When yttrium nickel zinc germanide (Y2Ni3ZnGe4) (P-4m2) (under 16 GPa) is calculated with r2SCAN+rVV10, the atomic volume is 14.5 Å^3/atom.

When YTi2S4I (P4/mmm) is calculated with r²SCAN, the atomic volume is 25.8 Å^3/atom.

When C10H5ClSe3 (P-1) is calculated with rVV10, the atomic volume is 13.9 Å^3/atom.

When Hf4BC3 (Pm-3m) (+1.6% strain applied along the [111] axis) is calculated with r²SCAN, the atomic volume is 12.9 Å^3/atom.